Computed values

MgHg3Te4 (P-43m) by PBEsol (remark: doubtful) => mean lattice thermal conductivity at 300 K with a single isotope of each element 1.107 W/(m K)
ordered Hg$_{0.5}$Zn$_{0.5}$S (Pmn2$_{1}$, No. 31) by PBEsol (remark: doubtful: two programs disagree under PBEsol) => mean lattice thermal conductivity at 300 K with a single isotope of each element 2.156 W/(m K)
ordered Hg$_{0.75}$Cd$_{0.25}$Te (P$\bar{4}$3m, No. 215) by r2SCAN (remark: doubtful) => mean lattice thermal conductivity at 300 K with a single isotope of each element 0.883 W/(m K)